Calculated properties

- amorphous In-Ga-Zn-O (In:Ga:Zn = 4:1:1), In atom (bonded to 6 O at 2.09 to 2.52 Å), non-defective cell, melt-quench realization 5: LAK on r2SCAN geometries (remark: such values missed their lab check, which had only other elements; a learned potential made the glass; the sign means little, as η is near 1) ¹¹⁵In nuclear quadrupole coupling constant (C_Q) -179 MHz